DFT results

r²SCAN predicts that neutral interstitial Ni in hexagonal Ni5Ge3 (nickel germanide) in P6_3/mcm (32-atom cell, Ni-rich) has an E_f of 0.01 eV.
HSE06 predicts that a (11-20)-oriented surface of trigonal Cr2SbTe6 in P-31m (3.5 Å film) (remark: not the ground state) has a density of states within about 0.2 eV of the Fermi energy of 0.206 states/eV per atom and a maximum atom-resolved spin moment of 3.743 Bohr magnetons.
r²SCAN predicts that a (110) film of CdO (about 11 Å thick, with Hg for the outermost Cd) has a density of states within about 0.2 eV of the Fermi energy of 0.126 states/eV per atom.
TM predicts that a (101)-oriented surface of tetragonal intermetallic Ta2Rh2In in I4/mmm (9.3 Å film) (remark: doubtful: it includes the strain energy of another functional's geometry) has a surface energy of 2.79 J m-2.
HSE06 gives substitutional Br on the S site (site 1 of 2) in orthorhombic Sc4S3 (scandium sulfide) in Cmmm (1 in 12) (remark: doubtful: it includes the strain energy of another functional's geometry) a substitution energy E_sub of 2.44 eV.
r2SCAN+SOC gives Zr2Nb2BiSb in Cmcm a formation energy per atom of -0.43 eV per atom.
r²SCAN predicts that a (11-20)-oriented surface of rhombohedral intermetallic CoNiCu3 in R3m (3.7 Å film) has a work function of 4.42 eV.
PBEsol gives cubic intermetallic MgNbCo2 in Fm-3m a formation energy per atom of -0.06 eV per atom.
PBEsol predicts that a thin (010)-oriented layer of La3Pd3Ge (lanthanum palladium germanide) (about 9 Å thick (on the ordered crystal's own axes), with Lu for the outermost La) has an avg. NN distance rNN of 2.720 angstrom, a vertical distance between the top and bottom atoms of 6.859 angstrom and a nearest-neighbour separation between a substitutional atom and the host film of 2.848 angstrom.
HISS+SOC predicts that a (11-20)-oriented surface of rhombohedral intermetallic SrMgPdAg in R3m (9.2 Å film) has a work function of 3.37 eV.
PBEsol gives Ni substituting for Ru (site 3 of 7) in Ru7Ir5 in P3m1 (4.76% Ni) a density of states within about 0.4 eV of the Fermi energy of 0.889 states/eV per atom.
r²SCAN predicts that a neutral vacant Co site in a sheet of CoAlCl6 (cobalt aluminum chloride) (32-atom cell) has a total magnetic moment per cell of 3 Bohr magnetons and a maximum atom-resolved spin moment of 0.244 Bohr magnetons.
PET-OMAD-S (machine-learned potential) gives neutral antisite Ir on the Zn sublattice (next to 4 Ir and 6 Zn) in monoclinic intermetallic SrIr5Zn7 in C2 (26-atom cell, from the pure elements) an E_f of 1.33 eV.
MACE-MPA-0 (machine-learned potential) gives the (110) surface of RuNi4Al5 in P4/mmm (8.2 Å film) a surface energy of 1.68 J m-2.
MN12-SX predicts that orthorhombic Al5N2AsSb2 in Imm2 has a theoretical band gap Eg of 0.00 eV.
PBEsol gives tetragonal intermetallic Ti4CuBi2 in I4/mcm a theoretical band gap Eg of 0.00 eV.